Computed values

Within r²SCAN, Zr5SiBi3 (P63/mcm, #193) is found to have a volume of 22 Å³ per atom. Zn2AgCa2 (C2/c, #15) was studied in r²SCAN, where its volume equals 23 Å³ per atom.